DFT results

CdMg2S2Se in #36, copper on the magnesium site
functional: r²SCAN+rVV10, against HSE06's band edges
depth of the deepest Cu level: 1.59 eV
depth of the donor charge transition level from the CBM: 2.99 eV
EA − EV for Cu: 1.59 eV